Relaxed structures from a DFT study of the etch step (*O)SiF3 + HCl(g) + NH3(g) → *OH + NH3(g) + SiClF3(g) (HCl breaking the last Si-O back bond, with NH3 as the proton's relay; once the site has reacted with 2 HF) on α-cristobalite SiO2(101) with 4.9 single silanols per nm²

They can include metastable forms, forms that only their symmetry keeps from distorting, and reference structures, such as a clean host or a free molecule. Many lattices were held, and may come from another functional. Learned potentials proposed many of the starting structures, and made any amorphous part.

A slab (18 H, 63 O and 31 Si atoms), relaxed in r2SCAN+rVV10 with the first 40 atoms held:
112
Lattice="12.8567 0 0 -2.0524 12.6918 0 0 0 25" pbc="T T F"
H 7.08 2.814 6
H 3.353 5.987 6
H -0.375 9.16 6
H 8.755 12.333 6
H 1.73 0.184 6.474
H 10.859 3.357 6.474
H 7.132 6.53 6.474
H 3.405 9.703 6.474
O 5.86 1.102 7.332
O 2.133 4.275 7.332
O 11.262 7.448 7.332
O 7.535 10.621 7.332
Si 6.589 2.542 7.355
Si 2.862 5.715 7.355
Si -0.866 8.888 7.355
Si 8.264 12.061 7.355
Si 2.254 0.295 7.843
O 9.267 0.518 7.774
Si 11.383 3.467 7.843
O 5.539 3.691 7.774
Si 7.656 6.64 7.843
O 1.812 6.864 7.774
Si 3.929 9.813 7.843
O 10.941 10.037 7.774
O 0 2.816 7.898
O 9.129 5.989 7.898
O 5.402 9.162 7.898
O 1.675 12.335 7.898
Si 5.232 0.017 8.345
O 2.383 1.84 8.29
Si 1.505 3.19 8.345
O 11.512 5.013 8.29
Si 10.634 6.363 8.345
O 7.785 8.186 8.29
Si 6.907 9.536 8.345
O 4.058 11.358 8.29
O 7.806 2.577 8.414
O 4.078 5.75 8.414
O 0.351 8.923 8.414
O 9.481 12.096 8.414
Si 9.11 1.723 8.845
Si 5.379 4.893 8.848
O 10.41 2.679 8.866
O 6.68 5.849 8.864
Si 1.65 8.063 8.851
O 2.952 9.02 8.865
Si 10.777 11.236 8.851
O -0.778 12.193 8.864
O 1.536 3.87 9.806
O 10.679 7.034 9.809
O 6.912 10.149 9.839
O 5.226 0.61 9.858
O 5.205 4.288 10.336
O 1.453 7.456 10.334
O 10.539 10.66 10.34
O 8.958 1.161 10.358
O 1.535 11.693 11.148
O 0.169 2.182 11.238
O 9.151 5.426 11.187
Si 9.977 6.817 11.236
Si 4.442 0.381 11.256
Si 0.883 3.636 11.255
O 5.386 8.567 11.293
Si 6.22 9.952 11.289
O 3.502 1.668 11.557
O -0.174 4.81 11.588
O 8.981 8.041 11.555
O 5.25 11.207 11.639
Si 9.51 1.464 11.844
Si 5.688 4.535 11.862
Si 1.916 7.702 11.868
Si 11.026 10.851 11.872
H 5.766 11.991 11.934
O 10.957 0.83 12.141
O 7.167 3.942 12.133
O 3.372 7.072 12.147
O -0.407 10.131 12.089
O 9.607 3.037 12.173
O 5.776 6.11 12.188
O 2.025 9.283 12.173
O -1.618 12.416 12.219
Si 8.704 4.37 12.334
Si 1.117 10.614 12.298
Si 12.525 1.134 12.371
O 2.047 3.707 12.377
O 11.115 6.792 12.384
Si 4.914 7.465 12.396
O 7.385 9.955 12.413
H 4.048 12.291 12.454
O 5.417 0.284 12.561
Si 3.342 2.798 12.711
Si -0.412 5.94 12.731
Si 8.715 9.108 12.747
O 8.429 0.68 12.791
O 4.653 3.736 12.817
O 0.85 6.941 12.824
O 9.948 10.151 12.853
H 8.696 0.498 13.697
O -0.083 1.781 13.843
O 8.952 5.035 13.803
O 1.276 11.285 13.771
O 5.114 8.037 13.896
H 2.13 11.717 13.895
O 2.956 2.117 14.144
H 9.871 5.017 14.114
O -0.779 5.22 14.149
O 8.408 8.331 14.142
H 0.835 1.762 14.158
H 8.733 7.427 14.238
H 6.021 8.16 14.205
H -0.317 4.404 14.37
H 3.531 1.425 14.481

A slab (1 Cl, 3 F, 21 H, 1 N, 63 O and 32 Si atoms), relaxed in r2SCAN+rVV10 with the first 40 atoms held:
121
Lattice="12.8567 0 0 -2.0524 12.6918 0 0 0 25" pbc="T T F"
H 7.08 2.814 6
H 3.353 5.987 6
H -0.375 9.16 6
H 8.755 12.333 6
H 1.73 0.184 6.474
H 10.859 3.357 6.474
H 7.132 6.53 6.474
H 3.405 9.703 6.474
O 5.86 1.102 7.332
O 2.133 4.275 7.332
O 11.262 7.448 7.332
O 7.535 10.621 7.332
Si 6.589 2.542 7.355
Si 2.862 5.715 7.355
Si -0.866 8.888 7.355
Si 8.264 12.061 7.355
Si 2.254 0.295 7.843
O 9.267 0.518 7.774
Si 11.383 3.467 7.843
O 5.539 3.691 7.774
Si 7.656 6.64 7.843
O 1.812 6.864 7.774
Si 3.929 9.813 7.843
O 10.941 10.037 7.774
O 0 2.816 7.898
O 9.129 5.989 7.898
O 5.402 9.162 7.898
O 1.675 12.335 7.898
Si 5.232 0.017 8.345
O 2.383 1.84 8.29
Si 1.505 3.19 8.345
O 11.512 5.013 8.29
Si 10.634 6.363 8.345
O 7.785 8.186 8.29
Si 6.907 9.536 8.345
O 4.058 11.358 8.29
O 7.806 2.577 8.414
O 4.078 5.75 8.414
O 0.351 8.923 8.414
O 9.481 12.096 8.414
Si 9.094 1.718 8.841
Si 10.777 11.238 8.849
O 10.408 2.659 8.872
Si 5.382 4.892 8.853
O 6.679 5.853 8.861
Si 1.651 8.065 8.857
O 2.954 9.023 8.863
O -0.778 12.195 8.865
O 1.511 3.841 9.82
O 10.684 7.07 9.794
O 6.984 10.162 9.823
O 5.289 0.602 9.858
O 8.802 1.117 10.328
O 5.237 4.294 10.344
O 10.562 10.664 10.345
O 1.475 7.504 10.363
H 5.505 11.991 10.85
O 9.278 5.414 11.191
Si 10.04 6.837 11.249
O 1.589 11.735 11.166
Si 4.542 0.4 11.284
Si 1.011 3.689 11.344
O 5.458 8.588 11.317
Si 6.27 9.973 11.258
O 5.259 11.244 11.417
O 0.333 2.232 11.508
O 11.03 0.731 11.592
O 3.635 1.695 11.598
O 9.001 8.027 11.599
Si 9.572 1.398 11.729
O -0.049 4.856 11.69
Si 5.794 4.542 11.851
Si 1.976 7.75 11.89
Si 11.056 10.844 11.872
O 9.703 2.968 12.043
O 7.282 3.948 12.054
O 3.436 7.113 12.123
O -0.359 10.155 12.093
O 5.857 6.124 12.163
O 2.084 9.336 12.215
Si 12.43 1.078 12.322
O 2.269 3.82 12.341
Si 8.83 4.314 12.295
Si 1.16 10.655 12.299
O -1.606 12.4 12.283
O 11.206 6.853 12.362
Si 4.984 7.465 12.401
O 7.417 10.015 12.398
H 4.202 12.269 12.439
O 5.555 0.25 12.548
Si 3.49 2.83 12.754
Si -0.338 6.009 12.803
Si 8.726 9.13 12.757
O 8.745 0.653 12.903
O 4.822 3.74 12.853
O 0.925 7.018 12.877
O 9.997 10.13 12.863
O 9.086 4.9 13.786
O 1.265 11.384 13.773
O 12.107 1.431 13.863
O 5.165 8.022 13.906
H 2.06 11.935 13.866
O 3.177 2.08 14.15
H 10.002 4.907 14.109
O -0.761 5.369 14.226
H 6.063 8.17 14.229
O 8.372 8.402 14.167
H 8.777 7.546 14.348
Si 6.721 12.667 14.344
H -0.287 2.134 14.394
F 5.548 11.632 14.451
F 8.07 11.911 14.627
H 2.568 2.574 14.748
H -0.173 4.754 14.713
H -0.04 12.34 14.701
H -1.7 12.647 14.809
N -0.808 12.668 15.32
F 8.586 1.047 15.469
H 1.368 0.977 15.591
Cl 0.836 3.104 15.739
H -0.858 12.08 16.148

A slab (3 F, 17 H, 63 O and 32 Si atoms), relaxed in r2SCAN+rVV10 with the first 40 atoms held:
115
Lattice="12.8567 0 0 -2.0524 12.6918 0 0 0 25" pbc="T T F"
H 7.08 2.814 6
H 3.353 5.987 6
H -0.375 9.16 6
H 8.755 12.333 6
H 1.73 0.184 6.474
H 10.859 3.357 6.474
H 7.132 6.53 6.474
H 3.405 9.703 6.474
O 5.86 1.102 7.332
O 2.133 4.275 7.332
O 11.262 7.448 7.332
O 7.535 10.621 7.332
Si 6.589 2.542 7.355
Si 2.862 5.715 7.355
Si -0.866 8.888 7.355
Si 8.264 12.061 7.355
Si 2.254 0.295 7.843
O 9.267 0.518 7.774
Si 11.383 3.467 7.843
O 5.539 3.691 7.774
Si 7.656 6.64 7.843
O 1.812 6.864 7.774
Si 3.929 9.813 7.843
O 10.941 10.037 7.774
O 0 2.816 7.898
O 9.129 5.989 7.898
O 5.402 9.162 7.898
O 1.675 12.335 7.898
Si 5.232 0.017 8.345
O 2.383 1.84 8.29
Si 1.505 3.19 8.345
O 11.512 5.013 8.29
Si 10.634 6.363 8.345
O 7.785 8.186 8.29
Si 6.907 9.536 8.345
O 4.058 11.358 8.29
O 7.806 2.577 8.414
O 4.078 5.75 8.414
O 0.351 8.923 8.414
O 9.481 12.096 8.414
Si 9.105 1.719 8.849
O 10.408 2.671 8.871
Si 5.379 4.892 8.852
O 6.679 5.851 8.862
Si 1.651 8.064 8.852
O 2.953 9.022 8.864
Si 10.779 11.238 8.851
O -0.775 12.192 8.863
O 1.544 3.889 9.797
O 10.648 7.047 9.808
O 6.95 10.154 9.829
O 5.26 0.605 9.855
O 5.209 4.295 10.342
O 1.46 7.479 10.345
O 10.554 10.672 10.344
O 8.905 1.119 10.354
H 5.429 11.999 10.824
O 0.147 2.231 11.21
Si 0.884 3.67 11.246
O 9.086 5.516 11.227
Si 9.95 6.883 11.249
O 1.599 11.733 11.224
Si 4.5 0.427 11.281
O 5.406 8.604 11.348
Si 6.215 9.995 11.259
O 5.191 11.258 11.4
O 3.532 1.703 11.534
O -0.161 4.859 11.569
O 8.988 8.137 11.577
Si 9.5 1.49 11.824
Si 5.685 4.547 11.873
Si 1.921 7.723 11.881
Si 11.041 10.907 11.871
O 9.611 3.079 12.028
O 10.95 0.841 12.056
O 7.16 3.947 12.144
O -0.386 10.203 12.104
O 5.778 6.126 12.184
O 3.378 7.095 12.155
O 2.037 9.302 12.201
O -1.604 12.477 12.19
Si 12.503 1.176 12.335
Si 8.699 4.387 12.325
Si 1.147 10.642 12.343
O 2.042 3.718 12.374
O 11.11 6.834 12.378
Si 4.922 7.478 12.423
O 7.356 10.073 12.404
O 5.538 0.431 12.526
H 4.169 12.434 12.477
Si 3.341 2.808 12.71
Si -0.42 5.974 12.721
Si 8.693 9.225 12.75
O 4.636 3.768 12.827
O 0.845 6.974 12.832
O 8.503 0.825 12.917
O 9.948 10.239 12.857
O -0.141 1.832 13.808
O 8.979 4.949 13.822
O 1.298 11.274 13.836
O 5.103 8.029 13.931
O 2.953 2.084 14.117
H 9.905 4.957 14.111
O -0.791 5.239 14.129
O 8.335 8.48 14.149
H 0.762 1.787 14.159
H 6.003 8.206 14.236
H 2.172 11.217 14.233
H -0.336 4.416 14.343
Si 8.46 0.137 14.354
H 3.465 1.308 14.372
H 8.821 7.684 14.389
F 5.295 11.718 14.377
F 7.776 12.168 14.735
F 8.097 1.187 15.458

A slab (1 Cl, 3 F, 21 H, 1 N, 63 O and 32 Si atoms), relaxed in r2SCAN+rVV10 with the first 40 atoms held:
121
Lattice="12.8567 0 0 -2.0524 12.6918 0 0 0 25" pbc="T T F"
H 7.08 2.814 6
H 3.353 5.987 6
H -0.375 9.16 6
H 8.755 12.333 6
H 1.73 0.184 6.474
H 10.859 3.357 6.474
H 7.132 6.53 6.474
H 3.405 9.703 6.474
O 5.86 1.102 7.332
O 2.133 4.275 7.332
O 11.262 7.448 7.332
O 7.535 10.621 7.332
Si 6.589 2.542 7.355
Si 2.862 5.715 7.355
Si -0.866 8.888 7.355
Si 8.264 12.061 7.355
Si 2.254 0.295 7.843
O 9.267 0.518 7.774
Si 11.383 3.467 7.843
O 5.539 3.691 7.774
Si 7.656 6.64 7.843
O 1.812 6.864 7.774
Si 3.929 9.813 7.843
O 10.941 10.037 7.774
O 0 2.816 7.898
O 9.129 5.989 7.898
O 5.402 9.162 7.898
O 1.675 12.335 7.898
Si 5.232 0.017 8.345
O 2.383 1.84 8.29
Si 1.505 3.19 8.345
O 11.512 5.013 8.29
Si 10.634 6.363 8.345
O 7.785 8.186 8.29
Si 6.907 9.536 8.345
O 4.058 11.358 8.29
O 7.806 2.577 8.414
O 4.078 5.75 8.414
O 0.351 8.923 8.414
O 9.481 12.096 8.414
Si 9.106 1.718 8.843
Si 5.374 4.892 8.849
O 10.407 2.671 8.867
O 6.682 5.842 8.865
Si 1.655 8.067 8.85
O 2.954 9.027 8.862
Si 10.778 11.237 8.854
O -0.776 12.193 8.861
O 5.285 0.621 9.846
O 1.517 3.87 9.809
O 10.621 7.009 9.824
O 6.983 10.175 9.818
O 8.932 1.085 10.339
O 5.146 4.303 10.332
O 1.498 7.492 10.349
O 10.562 10.68 10.353
H 5.484 11.985 10.821
O 1.598 11.759 11.184
Si 4.541 0.421 11.273
O 0.092 2.294 11.303
Si 0.896 3.701 11.285
Si 10.013 6.953 11.316
O 5.523 8.589 11.342
Si 6.292 10 11.266
O 5.241 11.248 11.402
O 9.104 5.631 11.485
O 3.608 1.703 11.57
O -0.093 4.924 11.639
O 9.08 8.235 11.603
Si 9.491 1.526 11.801
Si 5.703 4.525 11.837
O 9.656 3.119 11.903
Si 2.012 7.773 11.864
Si 11.068 10.94 11.872
O 7.178 3.876 11.955
O 10.905 0.842 12.147
O 3.471 7.145 12.121
O -0.356 10.235 12.089
O 5.846 6.096 12.178
O 2.108 9.359 12.161
O -1.598 12.523 12.153
Si 8.678 4.342 12.343
Si 1.178 10.67 12.315
H 4.194 12.271 12.349
Si 12.47 1.186 12.38
O 2.093 3.714 12.368
O 11.239 6.957 12.362
Si 5.023 7.469 12.416
O 7.422 10.122 12.404
O 5.611 0.311 12.491
Si 3.385 2.815 12.73
O 4.683 3.771 12.844
Si -0.317 6.076 12.759
Si 8.753 9.285 12.802
O 8.397 0.999 12.878
O 0.964 7.053 12.852
O 10.002 10.313 12.909
O 1.336 11.317 13.804
O -0.175 1.759 13.895
O 8.819 4.487 13.941
O 5.22 8.016 13.922
O 2.981 2.083 14.131
H 0.755 1.859 14.156
O -0.585 5.37 14.194
H 6.125 8.16 14.234
O 8.362 8.561 14.188
H 2.198 11.212 14.218
Si 7.765 1.031 14.33
H 3.426 1.251 14.332
H 9.066 5.304 14.433
F 6.646 2.097 14.547
H 8.978 7.995 14.697
F 5.177 12.311 14.748
H 11.663 5.9 14.772
H 11.53 3.729 14.901
F 8.913 1.399 15.371
H 10.156 2.882 15.392
N 10.907 3.505 15.695
Cl 10.017 6.493 15.847
H 10.502 4.421 16.001
H 11.447 3.064 16.434

A slab (1 Cl, 3 F, 21 H, 1 N, 63 O and 32 Si atoms), relaxed in r2SCAN+rVV10 with the first 40 atoms held:
121
Lattice="12.8567 0 0 -2.0524 12.6918 0 0 0 25" pbc="T T F"
H 7.08 2.814 6
H 3.353 5.987 6
H -0.375 9.16 6
H 8.755 12.333 6
H 1.73 0.184 6.474
H 10.859 3.357 6.474
H 7.132 6.53 6.474
H 3.405 9.703 6.474
O 5.86 1.102 7.332
O 2.133 4.275 7.332
O 11.262 7.448 7.332
O 7.535 10.621 7.332
Si 6.589 2.542 7.355
Si 2.862 5.715 7.355
Si -0.866 8.888 7.355
Si 8.264 12.061 7.355
Si 2.254 0.295 7.843
O 9.267 0.518 7.774
Si 11.383 3.467 7.843
O 5.539 3.691 7.774
Si 7.656 6.64 7.843
O 1.812 6.864 7.774
Si 3.929 9.813 7.843
O 10.941 10.037 7.774
O 0 2.816 7.898
O 9.129 5.989 7.898
O 5.402 9.162 7.898
O 1.675 12.335 7.898
Si 5.232 0.017 8.345
O 2.383 1.84 8.29
Si 1.505 3.19 8.345
O 11.512 5.013 8.29
Si 10.634 6.363 8.345
O 7.785 8.186 8.29
Si 6.907 9.536 8.345
O 4.058 11.358 8.29
O 7.806 2.577 8.414
O 4.078 5.75 8.414
O 0.351 8.923 8.414
O 9.481 12.096 8.414
Si 9.106 1.721 8.849
Si 10.78 11.237 8.85
O 10.408 2.673 8.868
Si 5.377 4.892 8.853
O 6.678 5.85 8.861
Si 1.646 8.064 8.852
O 2.956 9.015 8.865
O -0.776 12.193 8.863
O 1.541 3.871 9.805
O 10.679 7.062 9.796
O 5.274 0.602 9.852
O 6.939 10.127 9.851
O 5.197 4.298 10.342
O 1.408 7.484 10.337
O 10.548 10.672 10.342
O 8.933 1.139 10.365
H 5.477 12.012 11.031
O 0.103 2.232 11.222
O 9.056 5.557 11.166
Si 9.966 6.891 11.223
O 1.634 11.715 11.234
Si 4.522 0.412 11.28
Si 0.881 3.653 11.255
Si 6.235 9.953 11.296
O 5.413 8.575 11.397
O 3.551 1.687 11.511
O 9.008 8.148 11.545
O 5.226 11.214 11.518
O -0.153 4.85 11.577
Si 9.495 1.568 11.831
Si 5.674 4.53 11.876
Si 1.895 7.71 11.866
Si 11.061 10.916 11.859
O 9.656 3.161 11.991
O 7.169 3.946 12.102
O 3.35 7.042 12.053
O -0.367 10.216 12.069
O 10.907 0.871 12.153
O 5.767 6.103 12.219
O 2.034 9.277 12.217
O -1.628 12.489 12.18
Si 8.692 4.437 12.273
Si 12.482 1.183 12.363
O 2.041 3.673 12.382
O 11.1 6.813 12.369
Si 4.872 7.432 12.43
Si 1.171 10.639 12.37
O 5.581 0.436 12.512
O 7.382 10.02 12.453
H 4.074 12.327 12.564
Si 3.346 2.765 12.707
Si -0.426 5.961 12.727
Si 8.755 9.196 12.748
O 4.636 3.736 12.826
O 0.834 6.961 12.838
O 8.406 1.022 12.905
O 9.968 10.254 12.855
O -0.111 1.823 13.833
O 8.957 5.022 13.769
O 1.344 11.316 13.822
O 5.056 7.917 13.953
H 0.81 1.791 14.141
O 2.97 1.997 14.094
H 9.879 5.003 14.075
O -0.823 5.228 14.128
H 8.713 7.491 14.216
O 8.532 8.438 14.172
H 3.409 1.153 14.268
Si 7.887 1.241 14.394
H -0.364 4.413 14.362
H 4.321 8.409 14.408
H 6.511 10.536 14.494
H 1.956 10.865 14.452
F 6.778 2.326 14.553
F 5.289 12.555 14.928
H 6.623 9.048 15.166
F 9.087 1.643 15.328
N 6.306 10.005 15.341
H 5.24 10.011 15.497
Cl 3.336 9.761 15.551
H 6.796 10.415 16.131
